Calculated properties

[rev-vdW-DF2] bare TiN(100), ordered monolayer of the alcohol C8H18O (R-OH → RO* + ½ H2, R = octyl) (remark: this kind of calculation missed its lab check): grafting density σ with minimum energy per molecule (σ = 3.2, 3.74 or 4.48) = 3.74 molecules/nm²
[LC-ωPBE + transition-state theory with a kT/h prefactor] SiO₂ on Si₀.₅Ge₀.₅(001) with the in-plane lattice parameter of the Si₀.₅Ge₀.₅ fixed to that of Si, Si dangling bond (backed by two Si and one Ge, a model of the Pb1 centre) near the interface, 1.0 Å into the Si0.5Ge0.5 from interface 1, total charge 0, reaction: Si• + HF → Si-F + H (remark: one path at one site in one model; a route with other bond changes is lower; the released atom ends up bonded, not free; not checked against measurements): log10(k_f/s⁻¹) with zero-point energy correction at 125 °C = -9.3, log10(k_f/s⁻¹) with zero-point energy correction at 400 °C = 0.0, log10 of the ZPE-corrected reverse rate constant in s⁻¹ at 125 °C = -6.1, log10 of the ZPE-corrected reverse rate constant in s⁻¹ at 400 °C = 1.9
[r²SCAN on HSE06 geometries] 4H-CSi in P6₃mc, Ti_Si–O_C complex, 4H polytype, charge -1, spin 1/2, on the hexagonal site of C and the quasi-cubic site of Si, about Cs symmetry, nucleus: Ti with 1 O at 2.04 Å, 3 C at 2.07 to 2.30 Å and 1 Si at 2.61 Å, part of the defect and with the most spin (remark: transition-metal guests' couplings missed their lab check; much of the isotropic part may be the PAW potential's error; the orbital term is left out, and may be large; in a test radical the isotropic part was over 25% off the all-electron value): isotropic hyperfine parameter a for ⁴⁷Ti = 0.82 MHz
[r²SCAN ΔSCF on r²SCAN+rVV10 geometries] fluorinated bixbyite Y2O3(111), with 3.1 bridging F per nm², O atom (in ClMoO2; bonded to Mo, and to Y of the surface) of reacted MoO2Cl2 (split into ClMoO2 (on O and Y) and Cl (on Y)), coverage 0.52 per nm² (remark: its lab check passed, but had no case like this; other products may be lower): O 1s CLS in the initial-state approximation, relative to the substrate peak = 2.43 eV
[ωB97M-V/C-PCM//B3LYP-D4] Si–H oxidation in Si(GeH₃)₃–H (SiGe model cluster) by ClO⁻(aq), 3 further explicit waters, etchant at 1 mol/L, an alternative to the lowest path found, one-step oxidation (remark: this method missed its lab check; only the oxidant's O transfer was searched, and its Cl transfer may be much faster): effective activation Gibbs energy at 25 °C (maximum rise above the lowest preceding minimum, reactants included) = 91.9 kJ mol⁻¹
[RPBE//rev-vdW-DF2] the reaction Si2H6* → 2 SiH3* on Ni/Si-terminated NiSi(111) precovered with 1.9 (Cp) per nm², 1.54 nm² cell (remark: only an estimate, as no saddle converged; it binds differently on the clean surface; the clean surface's cell may differ in width): change in apparent activation energy relative to the clean surface, both measured from the gas phase = -0.12 eV
[DFT (r2SCAN)] amorphous InZnO_x (In/Zn = 2/1), In atom (bonded to 4 O; to 5 O without the defect; 2.56 Å from the defect) at an O vacancy (charge +2; the missing O was bonded to 3 In and 1 Zn; nearest metals In at 2.0 Å, Zn at 2.4 Å, In at 2.5 Å, In at 2.6 Å and Zn at 3.2 Å) (remark: such values missed their lab check, which had only other elements; a learned potential made the glass): ¹¹⁵In quadrupolar coupling constant C_Q = 246 MHz, quadrupole asymmetry parameter η = 0.81
[rev-vdW-DF2] Zn(C₂H₅)₂* + WCl₅* → Zn(C₂H₅)₂Cl* + WCl₄* on W(110) (remark: this method missed its lab check; only an estimate, as no saddle converged; the top lies below the separated reactants or products): reaction barrier referenced to the separately adsorbed reactants = 0.53 eV
[LAK on r²SCAN geometries] amorphous In-Zn oxide (In:Zn = 1:5), Zn atom (bonded to 4 O; 2.31 Å from the defect) at interstitial H (charge +1; as a hydroxyl; nearest metals Zn at 2.3 Å, Zn at 2.3 Å, Zn at 2.6 Å, Zn at 2.6 Å and Zn at 2.7 Å) (remark: such values missed their lab check; a learned potential made the glass; the sign means little, as η is near 1): ⁶⁷Zn C_Q = 13.5 MHz
[PBEsol ΔSCF on HSE06 geometries] SiO₂ film on the GaN(11̄00) substrate, Ga atom (bonded to 3 N at 1.98 to 2.03 Å and 1 Ga at 2.62 Å; 1.8 Å from the defect's centre; 3.8 Å into the GaN from the interface) at an N vacancy (charge -1; 4.4 Å into the GaN from the interface) in a stack (remark: atoms' shifts narrowly missed their lab check; one small model of the interface): change in the same atom's Ga 2p binding energy on introducing the defect = -0.89 eV, initial-state term of ΔE_B(Ga 2p) relative to the same atom in the defect-free model = -0.40 eV, final-state component of the Ga 2p CLS vs. the same atom in the defect-free cell = -0.49 eV
[HSE06 on r²SCAN+rVV10 geometries] polar orthorhombic (Pca21) HfO2 with Ca on 6.25% of the cation sites and Ta on 12.5% of the cation sites, stress-free, one quasi-random Hf26Ta4Ca2O64 cell, lowest unconstrained path found for polarization reversal in 32 formula units (remark: not checked against measurements): ferroelectric switching energy barrier = 39.7 meV per formula unit
[rev-vdW-DF2] MoO2(acac)2 adsorbed on Mo(110) precovered with 9.1 NH per nm², 1.75 nm² cell, acac: acetylacetonate (remark: this method missed its lab check on clean surfaces; the layer rearranges into a higher form than its reference, and a lower one may exist; the layer has a lower arrangement that the search missed): binding energy to the surface (negative if bound) = -4.83 eV
[BEEF-vdW on rev-vdW-DF2 geometries] hydroxylated wurtzite ZnO(0001), with 5.6 bridging OH per nm², ordered monolayer of the aminosilane C12H29NSi (O-H* + R-SiMe2(NMe2) → O-SiMe2R* + HNMe2, R = octyl) (remark: this kind of calculation missed its lab check; the polar slab has an unscreened field): grafting density that minimizes the energy per molecule (candidates 2.22 and 2.77) = 2.22 molecules/nm²
[binary-encounter-Bethe (BEB) theory on Hartree-Fock orbitals with an ωB97M-V threshold] gaseous Ca(allyl)2, name: bis(allyl)calcium (remark: this method missed its lab check): maximum total electron-impact ionization cross section = 18.9 Å²
[LAK with a full core hole on r²SCAN geometries] non-crystalline In–Ga–Zn oxide with [In]:[Ga]:[Zn] = 2:2:1, O atom (neighbours Zn at 1.89 Å (which has 4 O), In at 2.03 Å (5 O), In at 2.17 Å (6 O)), defect-free, quenched sample 6, 1 eV broadening, energy scale calibrated to ZnO's measured peak (remark: such values missed their lab check; a learned potential made the glass): O K-edge absorption onset at a cross section of 0.25 Mb = 531.01 eV, centre of gravity of the oxygen K-edge X-ray absorption spectrum over 528–548 eV = 538.28 eV, oxygen K-edge absorption peak energy (1st of 3 peaks) = 533.2 eV, O K-edge absorption peak energy (2nd of 3 peaks) = 536.4 eV, O K-edge XAS peak energy E_peak (3rd of 3) = 542.7 eV
[LAK on r²SCAN geometries] amorphous-phase Ga₂O₃, O atom (bonded to 3 Ga; 3.40 Å from the defect) at an O vacancy (charge +2; the missing O was bonded to 3 Ga; nearest metals Ga at 1.7 Å, Ga at 2.1 Å, Ga at 2.8 Å, Ga at 3.1 Å and Ga at 3.6 Å) (remark: such values missed their lab check; a learned potential made the glass; includes a lasting rearrangement of the glass): ¹⁷O quadrupole coupling constant (C_Q) = 5.09 MHz